Calculated properties

freestanding (001)-oriented tetragonal Hf0.5Zr0.5O2 (P42/nmc) thin film with a thickness of 6 cation layers, indexed on a 3.6 × 3.6 × 5.2 Å cell, Hf and Zr in alternate planes, at +3% biaxial strain, bare, held to its symmetry
functional: LDA on r2SCAN+rVV10 geometries
remark: not checked against measurements; keeps its phase only while its symmetry is held
γ_surf (mean of both faces, relative to the equally strained crystal): 1.67 J/m^2
total energy referenced to the zero-strain bulk monoclinic phase (space group P21/c): 721.9 meV per cation
absolute vacuum-level difference between the two surfaces: 0.00 eV

PtSi [Pnma], (101) surface, outer planes as cut: Pt/Pt/Si/Si at depths of 0.0/0.1/0.2/0.9 Å, axes: 5.7 × 3.6 × 6.0 Å
functional: RPBE//rev-vdW-DF2
remark: not checked against measurements
γ_surf: 1.04 J/m^2

freestanding (0001)-oriented α-Al2O3 (corundum structure, R-3c) film 8 cation layers thick, clean surfaces, biaxial strain ε = -2%, indices of the 4.8 × 4.8 × 13.0 Å bulk cell
functional: LDA on r2SCAN+rVV10 geometries
remark: not checked against measurements
γ_surf (mean of both faces, relative to the equally strained crystal): 2.29 J/m^2
energy relative to the bulk α (corundum, R-3c) phase without strain: 359.9 meV per cation
energy of the equally strained crystal that it was cut from relative to the bulk α (corundum, R-3c) phase without strain: 25.2 meV per cation
absolute vacuum-level difference between the two surfaces: 0.00 eV

free-standing HfO2 slab (parent phase: monoclinic P21/c, orientation: (010), cation layers: 6), bare slab subjected to a biaxial strain of +3%
functional: PBEsol in Quantum ESPRESSO on r2SCAN+rVV10 geometries
remark: not checked against measurements
γ_surf (mean of both faces, relative to the equally strained crystal): 1.68 J/m^2

freestanding (101)-oriented tetragonal ZrO2 (P42/nmc) thin film with a thickness of 5 cation layers, hkl in the 3.6 × 3.6 × 5.2 Å cell setting, O → 2 F substitution at a coverage of 2 per 45 Å² on each surface
functional: r2SCAN+rVV10
remark: not checked against measurements
γ_surf (mean of both faces, relative to the crystal and free HF and H2O at 0 K): -0.14 J/m^2
energy with respect to the bulk monoclinic (P21/c) phase and isolated HF and H2O molecules at 0 K: 22.1 meV per cation
ΔE_bulk of the parent phase relative to the m-phase (P21/c): 60.9 meV per cation
total-energy change per oxygen atom of the bare film replaced by 2 F, with uptake of HF and release of H2O (exothermic if negative): -2.267 eV
absolute vacuum-level difference between the two surfaces: 0.00 eV
ionisation potential shift relative to the clean slab (measured from the bulk valence band maximum, averaged over the two faces): 1.52 eV

free-standing slab model of the anatase (I41/amd) TiO2 (001) surface containing 6 cation layers, (2×2) cell, 3 NH3(ads)/57 Å² on each side
functional: r2SCAN+rVV10
remark: not checked against measurements
γ_surf (mean of both faces, relative to the crystal and free NH3 at 0 K): 0.53 J/m^2

free-standing (-201) nanosheet of β-Ga2O3 (C2/m) containing 6 layers of cations, 2×1 slab supercell, top and bottom each binding 2 H2O per 45 Å² cell, (hkl) in the 12.2 × 3.0 × 5.8 Å setting
functional: LDA on r2SCAN+rVV10 geometries
remark: the same calculation in r2SCAN+rVV10 missed its lab check
γ_surf (mean of both faces, relative to the crystal and free H2O at 0 K): -0.09 J/m^2
total-energy change on adsorption per H2O added to the pristine slab (negative if stabilizing): -1.625 eV

ruthenium aluminide (RuAl) [No. 221], crystal surface cut parallel to the (3 2 -1) plane, off-cut from (110), not reconstructed
functional: RPBE on rescaled PBEsol geometries
remark: not checked against measurements
γ_surf: 2.29 J/m^2

iridium (Ir) [No. 225], (243) surface, off-cut from (111), not reconstructed
functional: RPBE on rescaled PBEsol geometries
remark: not checked against measurements
γ_surf: 2.45 J/m^2

titanium monosilicide (TiSi) [No. 62], (100) surface, outer planes as cut: Ti/Ti/Si/Si at depths of 0.0/1.0/1.8/2.4 Å, axes: 6.5 × 3.6 × 5.0 Å
functional: optB88-vdW//rev-vdW-DF2
remark: not checked against measurements
γ_surf (at mid-range chemical potentials): 3.50 J/m^2

pentamolybdenum trisilicide (Mo5Si3) [No. 140], (100) surface, outer planes as cut: Si2/Mo2/Mo2/Si2 at depths of 0.0/0.6/1.0/1.6 Å, axes: 9.7 × 9.7 × 4.9 Å
functional: optB88-vdW//rev-vdW-DF2
remark: not checked against measurements
γ_surf (at mid-range chemical potentials): 2.37 J/m^2

scandium trialuminide (Al3Sc) [No. 221], (210) surface, outer planes as cut: Al2/AlSc/Al2/AlSc at depths of 0.0/0.9/1.8/2.7 Å
functional: optB88-vdW//rev-vdW-DF2
remark: not checked against measurements
γ_surf (at mid-range chemical potentials): 1.52 J/m^2

Ni2Si [Pnma], (012) surface, outer planes as cut: Si/Si/Ni/Ni at depths of 0.0/0.1/0.4/0.5 Å, axes: 5.0 × 3.7 × 7.0 Å
functional: rev-vdW-DF2
remark: not checked against measurements
γ_surf (at mid-range chemical potentials): 2.16 J/m^2
γ_surf (Si-poor limit): 2.30 J/m^2
γ_surf (Si-rich limit): 2.03 J/m^2

freestanding (210)-oriented film of rocksalt MgO (Fm-3m, 16 cation layers thick), adsorbate-free
functional: PBEsol on r2SCAN+rVV10 geometries
remark: not checked against measurements
γ_surf (mean of both faces): 1.75 J/m^2
energy relative to the bulk rock salt (Fm-3m) phase: 267.3 meV per cation
absolute vacuum-level difference between the two surfaces: 0.00 eV

a free-standing (11-20) film of 16 cation layers cut from wurtzite (P63mc) GaN, bare
functional: r2SCAN on r2SCAN+rVV10 geometries
remark: not checked against measurements
γ_surf (mean of both faces): 1.96 J/m^2
relative energy (bulk P63mc wurtzite taken as zero): 219.2 meV per cation
absolute vacuum-level difference between the two surfaces: 0.01 eV

rhodium (Rh) [No. 225], (354) surface, off-cut from (111), not reconstructed
functional: r2SCAN+rVV10 on rescaled PBEsol geometries
remark: not checked against measurements; run without spin, though a magnetic state lies lower
γ_surf: 2.90 J/m^2

Mo [Im-3m], (750) surface, unreconstructed, vicinal to (110)
functional: r2SCAN+rVV10 on rescaled PBEsol geometries
remark: not checked against measurements
γ_surf: 3.58 J/m^2
expt.: Mo (bcc, Im-3m): mean surface energy = 2.2 J/m²

copper (Cu) [No. 225], (465) surface, off-cut from (111), not reconstructed
functional: PBEsol
remark: not checked against measurements
γ_surf: 1.77 J/m^2
expt.: Cu (Fm-3m): mean surface energy = 1.7 J/m² (solid-vapor)